Computed values

Ca2ScMgO [P4/mmm, no. 123] by r²SCAN -> real permittivity ε′ at 633 nm -1.1, ε″(633 nm) 9.4
Sr2Ir4GeAs3 [P-4m2, no. 115] by r²SCAN -> real permittivity ε′ at 633 nm -3.0, ε″(633 nm) 13
BaIr2Zn2B [P4/mmm] by r²SCAN -> real permittivity ε′ at 633 nm 6.8, ε″(633 nm) 13
Nb3CTe3 [P21/m] by r²SCAN -> real permittivity ε′ at 633 nm 4.9, ε″(633 nm) 16
Pt8Sn [I4/mmm] by r²SCAN -> real permittivity ε′ at 633 nm -11, ε″(633 nm) 22
In3Ga4 [I4/mmm] by r²SCAN -> real permittivity ε′ at 633 nm -50, ε″(633 nm) 17
Mg4AgGa [C2/m] by r²SCAN -> real permittivity ε′ at 633 nm -29, ε″(633 nm) 18
Au2CuSi [Imm2, no. 44] by r²SCAN -> real permittivity ε′ at 633 nm -3.3, ε″(633 nm) 24
Ag4SiTe5 [I4, no. 79] by r2SCAN+rVV10 -> real permittivity ε′ at 633 nm 1.1, ε″(633 nm) 8.3
Zr6P5 [C2/m, no. 12] by r²SCAN -> real permittivity ε′ at 633 nm -5.0, ε″(633 nm) 19
Ti6FeZn [I4/mmm, no. 139] by r²SCAN -> real permittivity ε′ at 633 nm -0.52, ε″(633 nm) 21
Zr2InAl2 [P4/mbm, no. 127] by r²SCAN -> real permittivity ε′ at 633 nm 6.6, ε″(633 nm) 19
TlSn2Cl6 [C2/m] by r2SCAN+rVV10 -> real permittivity ε′ at 633 nm 2.1, ε″(633 nm) 0.16
BaLaNiO4 [I4mm, no. 107] by r2SCAN+U -> real permittivity ε′ at 633 nm 2.5, ε″(633 nm) 2.5
Sn3Se4 [C2/m, no. 12] by r2SCAN+rVV10 -> real permittivity ε′ at 633 nm 10, ε″(633 nm) 6.5
Fe3Ni [I4/mmm] by r²SCAN -> real permittivity ε′ at 633 nm -6.8, ε″(633 nm) 23